First-principles data

Q: What does PET-OMAD-S (machine-learned potential) give for Au4Pb4Bi3Sb (space group P-43m)?
A: The formation energy from the elements is 0.0 eV/atom.

Task: estimate the DFT (r2SCAN) result for TiAuZn (space group P63/mmc).
Answer: mass per unit volume 10.68 g cm⁻³, nearest-neighbor distance averaged over all atoms 2.649 angstrom, a 4.514 angstrom, unit-cell edge length c 5.469 angstrom and mean distance between the gold site and the 14 closest atoms 3.020 angstrom